Simulation summary

Compound & Symmetry & Functional & Constant-volume pressure rise per kelvin at 300 K from DFT-PBEsol [MPa/K] \\
\hline
L12 HfAl3 & Pm-3m & GGA-PBEsol & 3.78 \\